First-principles data

Q: What does r2SCAN+rVV10 give for wurtzite Al<sub>0.75</sub>Sc<sub>0.25</sub>N:O with 6.25% anion-site substitution and 2.08% of cation sites vacant for charge compensation ((0001) film at +2% biaxial strain, one quasi-random Al35Sc12N45O3 cell, lowest unconstrained path found for polarization reversal in 48 formula units) (remark: not checked against measurements)?
A: The switching barrier is 59.0 meV per formula unit.

Task: estimate the harmonic transition-state theory on RPBE//rev-vdW-DF2 result for H transfer to the surface, AlH<sub>2</sub>(N(CH<sub>3</sub>)<sub>3</sub>)* → AlH(N(CH<sub>3</sub>)<sub>3</sub>)* + H*, on Al/Ru-terminated RuAl(110).
Answer: log10 of the forward rate constant in s⁻¹ (200 °C) 13.0, log10 of the forward rate constant in s⁻¹ (300 °C) 13.1, log10 of the forward rate constant in s⁻¹ (400 °C) 13.1 and log10 of the backward rate constant in s⁻¹ (300 °C, per site at unit coverages) 12.4

Task: estimate the ωB97M-V/C-PCM//B3LYP-D4 result for aqueous-phase scission of the indium–phosphorus bond in In(OH)<sub>2</sub>(H<sub>2</sub>O)-PH<sub>2</sub> (a molecular model for InP) by the OH⁻ ion (6 further explicit waters, etchant at 1 mol/L, hydrolysis) (remark: this method missed its lab check; the metal has fewer neighbors than in many solids, so may react far more easily than its film; the metal may hold too few waters; ωB97M-V's barriers on metals are below measured ones).
Answer: Gibbs energy barrier at 25 °C (largest rise from the reactants or any minimum reached first) 98.5 kJ/mol and log10 of the Eyring rate per bond in s⁻¹ (25 °C, 1 mol/L of etchant) -4.5

Task: estimate the HSE06 on r2SCAN geometries result for an O atom (bonded to 3 In and 1 Ga; 3.11 Å from the defect) at an O vacancy (charge 0; the missing O was bonded to 2 In and 1 Ga; nearest metals In at 1.6 Å, Ga at 1.6 Å, In at 2.3 Å, In at 3.2 Å and Ga at 3.5 Å) in non-crystalline In-Ga oxide of metal composition In:Ga = 3:1 (remark: such values missed their lab check; a learned potential made the glass).
Answer: quadrupole coupling C_Q of ¹⁷O 3.16 MHz

Q: What does LAK on r2SCAN geometries give for a Ga atom (bonded to 5 O; 3.41 Å from the defect) at an O vacancy with one H 3.2 Å away (charge -1; as H on metal; the missing O was bonded to 3 Ga; the metals nearest to the vacant site are Ga at 1.6 Å, In at 1.8 Å, Ga at 2.1 Å, Ga at 3.1 Å and Ga at 3.4 Å) in amorphous In-Ga oxide (In:Ga = 1:5) (remark: such values missed their lab check; a learned potential made the glass; metals trap two of the electrons, and in HSE06 such forms are almost never as stable as charge +1)?
A: The quadrupole coupling C_Q of ⁷¹Ga is 12.5 MHz.

Q: What does r2SCAN-D4//ωB97X-D3(BJ) give for the gas-phase ion-pair formation e⁻ + Cu(nacnac)(CNMe) → Cu(CNMe)⁻ (as loosely held pieces) + nacnac⁺ (rearranged) + e⁻ (CNMe: methyl isocyanide, nacnac: N,N'-dimethyl-2,4-pentanediiminato) (remark: not checked against measurements)?
A: The thermochemical threshold energy at 0 K is 8.36 eV.

Q: What does binary-encounter-Bethe (BEB) theory on G0W0 levels//ωB97X-D3(BJ) give for gaseous Si(nPr)Cl (name: chloro(propyl)silicon) (remark: not checked against measurements)?
A: The total electron-impact ionization cross section at 70 eV is 16.0 Å², the total electron-impact ionization cross section at 100 eV is 15.2 Å², the total electron-impact ionization cross section at 200 eV is 11.6 Å², the total electron-impact ionization cross section at 500 eV is 6.62 Å² and the total electron-impact ionization cross section at 1000 eV is 3.96 Å².

Task: estimate the RPBE//r2SCAN+rVV10 result for the etch step (*O)2SiF2 + FNO(g) → (*O)SiF3 + *ONO (FNO breaking the Si-O back bond) on α-quartz SiO2(0001) with 9.7 F per nm² (1.44 nm² cell) (remark: r2SCAN+rVV10 missed its lab check on barriers; a lower path may exist).
Answer: reverse barrier 0.41 eV

Q: What does RPBE//rev-vdW-DF2 give for the reaction HCOOH* → COOH* + H* on Mo(321) precovered with 1.2 PhEt per nm² (1.67 nm² cell, PhEt: ethylbenzene) (remark: not checked against measurements)?
A: The reaction energy (each species adsorbed separately) is -0.62 eV.

Q: What does r2SCAN + T-matrix and Boltzmann transport give for Co<sub>Hf</sub> in monoclinic hafnia (charge -2, 3 unpaired electrons, no free-carrier scattering, 1e20 defects/cm³, averaged over directions) (remark: this method missed its lab check on dopants that give free carriers; leaves out scattering by the defect's spin or reorientation; the host's anharmonic force constants fit less well than usual)?
A: The lattice thermal conductivity at 300 K (with only the defect's mass change) is 12.4 W/(m K).

Q: What does RPBE at r2SCAN's lattice give for the Nb<sub>Sn</sub>–N<sub>O</sub> center in rutile tin dioxide (charge 0, Cs symmetry, local vibrational mode: the only one, mainly a stretch of Nb-N) (remark: its lab check passed, but had no case like this)?
A: The harmonic wavenumber is 885 cm-1.

Task: estimate the DFT-r2SCAN result for a Ga atom (bonded to 4 O; to 5 O without the defect; 3.74 Å from the defect) at an O vacancy (charge +2; the missing O was bonded to 3 In and 1 Ga; nearest metals In at 2.3 Å, In at 2.4 Å, Ga at 2.4 Å, In at 2.5 Å and Ga at 3.7 Å) in a-InGaZnO (In:Ga:Zn = 3:2:1) (remark: such values missed their lab check; a learned potential made the glass).
Answer: quadrupole coupling C_Q of ⁷¹Ga -29.0 MHz and field-gradient asymmetry η 0.79

Q: What does RPBE//r2SCAN+rVV10 give for GaN(0001), with three F for every four top Ga atoms, after adsorbing 3.8 HF per nm² (1.05 nm² cell) (remark: a rebuilt layer, which a real surface needn't reach; the polar slab has an unscreened field)?
A: The shift of the vacuum level from the unmodified surface (against the potential deep in the slab) is -0.75 eV.

Task: estimate the r2SCAN+rVV10 result for the reaction Si-O + CH3OH → Si-OCH3 + H-O of one molecule with one Si-O bond in glassy Si<sub>2</sub>N<sub>2</sub>O (at one 1.64 Å bond picked as typical, with the attacked Si bonded to 1 O and 3 N, and the leaving O to 2 Si at an angle of 114° to the bond) (remark: a learned potential made the glass; other bonds change too).
Answer: zero-point correction to the energy of the molecule beside the bond before it reacts (relative to the free gas and the empty glass) 0.17 eV

Task: estimate the DFT-HSE06 result for the Te_S + V_S pair on opposite faces of a free-standing 2H-WS<sub>2</sub> monolayer (remark: not checked against measurements).
Answer: binding energy (positive if they attract) (between neutral defects) -0.12 eV

Task: estimate the HSE06 on r2SCAN geometries result for an O atom (bonded to 1 In, 1 Ga and 1 Zn; 2.98 Å from the defect) at interstitial H (charge -1; as H on metal; nearest metals Ga at 1.6 Å, Zn at 1.8 Å, Ga at 2.8 Å, Ga at 2.9 Å and In at 3.1 Å) in a-InGaZnO (In:Ga:Zn = 1:4:1) (remark: such values missed their lab check; a learned potential made the glass; usually not the lowest form at this charge; includes a lasting rearrangement of the glass).
Answer: quadrupole coupling C_Q of ¹⁷O -5.08 MHz